First-principles data

- clean Ge(100)-p(2×2) with buckled dimers, recoil ejection of Ge from the surface, single trajectory, 11.08 eV given to the Ge atom on top of the slab (3 Ge-Ge bonds to the surface), directed 50° off the outward normal along a random unobstructed azimuth, 1.28 nm² lateral cell, 0 K: r2SCAN molecular dynamics rise in potential energy 158.71 fs into the simulation 4.71 eV, rise in potential energy 201.64 fs into the simulation 5.05 eV
- the reaction HCOOH* + Br* → HCOO* + HBr* on Mo(321) precovered with 6.3 Br per nm², 1.11 nm² cell: rev-vdW-DF2 (remark: this method missed its lab check on clean surfaces' barriers; the layer rearranges into a higher form than its reference, and a lower one may exist) ΔE‡ from the separately adsorbed reactants 1.20 eV, reverse barrier height, Eb,rev, from products at infinite separation on the surface 0.18 eV
- gas-phase reaction HfF4 + CH3CH2OH → Hf(CH3CH2O)F3 + HF: ωB97M-V//ωB97X-D3(BJ) (remark: this method missed its lab check on transition metals' reaction enthalpies) 298 K reaction enthalpy 28.5 kJ/mol, ΔG_rxn (100 °C, 1 bar) 28.3 kJ/mol, ΔG_rxn (200 °C, 1 bar) 29.1 kJ/mol, ΔG_rxn (300 °C, 1 bar) 29.9 kJ/mol, ΔG_rxn (400 °C, 1 bar) 30.7 kJ/mol
- gas-phase reaction RhF5I + HI → RhF4I2 + HF: ωB97X-D3(BJ) (remark: spin-contaminated; a ground state's spin is unsure) ΔS‡ at 298 K and 1 bar, quartet path, relative to separated reactants -128.6 J/(mol K), zero-point contribution to the activation enthalpy from separated reactants, quartet path -0.1 kJ/mol
- a-InGaO (In:Ga = 2:1), O atom (neighbours Ga at 1.89 Å (which has 4 O), Ga at 1.95 Å (5 O), In at 2.11 Å (6 O)), quenched, defect-free, sample ID 8: LAK ΔSCF on r2SCAN geometries (remark: not checked against measurements; a learned potential made the glass) core-electron binding energy shift ΔCEBE of O 1s from the O mean in the defect-free film 0.40 eV
- hexagonal SiC (silicon carbide) (P63mc), polytype 6H, shear plane (0001), shear direction [2-1-10], other σij = 0: r²SCAN (remark: not checked against measurements; the crystal gives way abruptly) critical engineering shear strain at the stress peak 31.5 %
- antiferrodistortive strontium titanate, Co atom occupying a Ti lattice site, charge 0, spin 1/2, about C1 symmetry, nucleus: Ti with 6 O at 1.89 to 2.04 Å, 3.89 Å from the atom with the most spin: PBEsol on HSE06 geometries (remark: hardly checked against measurements for such a metal; some of the distortion may be the host's own) isotropic part of the ⁴⁷Ti hyperfine tensor 0.40 MHz, ⁴⁷Ti anisotropic hyperfine coupling b (A∥ = a + 2b) 0.16 MHz
- an intermediate of the gas-phase protolysis Ta(NH2)I4 + NH3 → Ta(NH2)2I3 + HI, singlet, whose only reacting bonds are the old H-N and the new Ta-N: ωB97X-D3(BJ) interatomic distance R(Ta-I) for the bond cleaved during the reaction 4.36 angstrom, Mayer bond order of the Ta–I bond broken in the reaction 0.09, interatomic distance R(H-N) for the bond cleaved during the reaction 1.05 angstrom, Mayer bond order of the H–N bond broken in the reaction 0.84, Ta–N distance (bond formed in the reaction) 2.25 angstrom, Mayer bond order of the Ta–N bond formed in the reaction 0.56